Computed values

compound  symmetry  system  lab value  method  result
InN  -  -  a = 3.54 Å (wurtzite, 298 K)  DFT-r2SCAN  unit-cell edge length a 3.551 Å; unit-cell parameter c 5.728 Å
Na2CdGeO4  I-4  neutral Ge on the Na site (site 1 of 2), 40-atom cell, from the pure elements  -  DFT-r2SCAN  formation energy 4.08 eV